DFT results

Ti2NAs (space group R3m, no. 160); DFT-HSE06; density of states within about 0.2 eV of the Fermi energy: 0.143 states/eV per atom
V4GaGeC2 (space group P-6m2, no. 187); DFT-HSE06; density of states within about 0.2 eV of the Fermi energy: 0.303 states/eV per atom; Voigt–Reuss–Hill shear modulus: 124.4 GPa; E_VRH: 311.3 GPa; C11: 339.5 GPa; C12: 109.5 GPa; C13: 163.9 GPa
Pt3Ga (space group Pm-3m, no. 221), in the Pt3Sn lattice; SCAN; density of states within about 0.2 eV of the Fermi energy: 0.578 states/eV per atom; ⟨v_F⟩: 3.490 10⁵ m/s
RhPdZnAl (space group P4mm, no. 99), P = 3 GPa; optB88-vdW; density of states within about 0.2 eV of the Fermi energy: 0.309 states/eV per atom; ⟨v_F⟩: 5.913 10⁵ m/s
Mo8NbW (space group P-1, no. 2), in the Mo8CrW lattice; DFT-PBEsol; density of states within about 0.2 eV of the Fermi energy: 0.528 states/eV per atom
niobium(IV) carbide (NbC) (space group Cmcm, no. 63); DFT-HSE06; density of states within about 0.2 eV of the Fermi energy: 0.250 states/eV per atom; ⟨v_F⟩: 7.358 10⁵ m/s
Hf3Sn (space group Pm-3m, no. 221), in the Ti3Sn lattice; DFT-PBEsol; density of states within about 0.2 eV of the Fermi energy: 0.952 states/eV per atom; ⟨v_F⟩: 3.962 10⁵ m/s
La2PtAu (space group R-3m, no. 166); r2SCAN+SOC; density of states within about 0.2 eV of the Fermi energy: 0.607 states/eV per atom; ⟨v_F⟩: 4.831 10⁵ m/s
Ga3P2Bi (space group P3m1, no. 156); LAK; density of states within about 0.2 eV of the Fermi energy: 0.077 states/eV per atom
La2Ni2Sn (space group Immm); r2SCAN+rVV10+SOC; density of states within about 0.2 eV of the Fermi energy: 0.510 states/eV per atom
Pd3Ag (space group I4/mmm, no. 139); WC; density of states within about 0.2 eV of the Fermi energy: 1.400 states/eV per atom; ⟨v_F⟩: 2.369 10⁵ m/s
NbCr2Si (space group Ama2), on the lattice of Ta2NbSi; MS-PBEl (remark: doubtful); density of states within about 0.2 eV of the Fermi energy: 0.767 states/eV per atom; spin polarization near E_F: -2.98 %; largest local magnetic moment (spin contribution): 3.265 μB
La2PtPdP2 (space group P-6m2, no. 187), biaxial ε_∥ = -1%, (0001) plane; DFT-HSE06; density of states within about 0.2 eV of the Fermi energy: 0.218 states/eV per atom; energy relative to the unstrained structure: 2.548 meV per atom; mean in-plane stress (negative in compression): -2.250 GPa
NiMgGa (space group Amm2, no. 38); DFT-HSE06 (remark: doubtful: the k-mesh, or the interpolation on it, may be too coarse); density of states within about 0.2 eV of the Fermi energy: 0.358 states/eV per atom
Sc2PSe (space group P4/mmm), on the lattice of Sc2AsSe; TPSS; density of states within about 0.2 eV of the Fermi energy: 0.401 states/eV per atom; ⟨v_F⟩: 6.196 10⁵ m/s
Ti6Si2P (space group P-62m, no. 189); HISS; density of states within about 0.2 eV of the Fermi energy: 0.275 states/eV per atom
MgCdHgSnO4 (space group Cm); DFT-r2SCAN; density of states within about 0.2 eV of the Fermi energy: 0.089 states/eV per atom
rhombohedral trinickel carbide, biaxial ε_∥ = +1.2%, (0001) plane; DFT-r2SCAN; density of states within about 0.2 eV of the Fermi energy: 0.617 states/eV per atom; energy relative to the unstrained structure: 2.413 meV per atom; mean in-plane stress (negative in compression): 3.363 GPa
LiRh2Al (space group Fm-3m, no. 225); LAK; density of states within about 0.2 eV of the Fermi energy: 0.530 states/eV per atom; ⟨v_F⟩: 6.786 10⁵ m/s
MnPt4 (space group I4/m, no. 87); WC (remark: not the ground state); density of states within about 0.2 eV of the Fermi energy: 1.316 states/eV per atom; spin polarization near E_F: 10.19 %; largest local magnetic moment (spin contribution): 3.758 μB
Ti2WAl3 (space group P-3m1, no. 164); DFT-PBEsol; density of states within about 0.2 eV of the Fermi energy: 0.357 states/eV per atom; Voigt–Reuss–Hill shear modulus: 63.45 GPa; E_VRH: 165.9 GPa; C11: 260.5 GPa; C12: 126.0 GPa; C13: 44.32 GPa
ZrV4W (space group F-43m, no. 216), P = 3 GPa; r2SCAN+rVV10; density of states within about 0.2 eV of the Fermi energy: 1.395 states/eV per atom
MgScCu4 (space group F-43m, no. 216); DFT (LDA); density of states within about 0.2 eV of the Fermi energy: 0.519 states/eV per atom
HfZr2RuN4 (space group I4/mmm, no. 139); TM; density of states within about 0.2 eV of the Fermi energy: 0.397 states/eV per atom